We ran PBE+D3(BJ) on a neutral W antisite on the Nb site (W_Nb) (site 3 of 3) in WNb₃S₇Se (P3m1, No. 156) (supercell size: 36 atoms) (remark: doubtful) and found that its average DOS within approximately ±0.4 eV of the Fermi level is 0.494 states/eV per atom.